formula	symmetry	case	method	remark	result	measured
CaVZnF6	P312	-	r²SCAN+D3(BJ)	-	maximum atom-resolved spin moment 2.426 μB	-
SrTi2Pt2	I4/mmm	on the lattice of SrZr2Pt2	MS1	-	DOS near E_F (about ±0.2 eV) 0.755 states/eV per atom	-
BaAlSnH	P3m1	-	PBEsol+D3(BJ)	-	volume per atom 22.4 Å³/atom	-
Ca2CdO3	P-3m1	-	DD-RSH-CAM	-	theoretical bandgap energy 4.93 eV	-
SrCu2O2	I41/amd	+1.6% strain along the [110] axis, no transverse cell relaxation	r²SCAN+D4	-	theoretical bandgap energy 2.08 eV	unstrained SrCu2O2 (tetragonal, I41/amd): band gap = 3.3 eV (direct)
Pb2MnO2Cl2	I4/mmm	-	rVV10	-	lowest zone-center optical phonon frequency (negative if imaginary) 42.10 cm^-1	-
Sr2MnO2Cl2	I4/mmm	-0.8% uniaxial deformation along [001]	PBEsol	without LO-TO splitting	maximum zone-center phonon frequency (no LO-TO splitting) 508 cm^-1	-
B4PAsSb2	R3m	+1% uniaxial deformation along [11-20]	r2SCAN	-	E_strain 1.221 meV per atom; uniaxial stress (+ tensile, − compressive) 2.521 GPa	-
WSiGe	P3212	-	HSE06	doubtful	CBM effective mass 0.40 m_0	-
SrBeSbH	P3m1	-	AM05	without LO-TO splitting	maximum zone-center phonon frequency (no LO-TO splitting) 1452 cm^-1	-
scandium tantalate	I-4m2	-2.25% uniaxial deformation along [001]	r2SCAN	-	lowest zone-center optical phonon frequency (negative if imaginary) 98.99 cm^-1; average lattice thermal conductivity at 300 K 15.08 W/(m·K); κ_L perpendicular to c at 300 K 20.25 W/(m·K); isotopically pure lattice thermal conductivity κ_pure at 300 K, averaged over x, y and z 15.09 W/(m·K)	-
Sr2Mn2OSe2F2	I4/mmm	-	HISS	-	magnetization M 0.00 μB per atom	-
Al8NP7	P-4m2	at 3 GPa	HSE06	-	theoretical minimum vertical band gap 1.666 eV	-
LaPdAs	F-43m	-	AM05	-	hole effective mass (harmonic mean over directions) 0.163 m_0; isotropic shear modulus μ (Hill approximation) 26.45 GPa; Hill-averaged Young's modulus 72.45 GPa; elastic stiffness constant C11 143.2 GPa; elastic stiffness constant C12 67.37 GPa	-
W2CrS4Se2	P3m1	-	r²SCAN+rVV10	-	volume per atom 18.9 Å³/atom	-
Hg3Zn3S4Se2	P3m1	-	PBEsol	doubtful	c-axis lattice thermal conductivity at 300 K 1.018 W/(m·K)	-